Computed values

We ran PBE+U on Mn2RuO4 in Cmce and found that its cell volume per atom is 11.7 Å3/atom.
When HfSn3Se8 in Pm-3m is calculated with PET-OMAD-S (machine-learned potential), the cell volume per atom is 24.9 Å3/atom.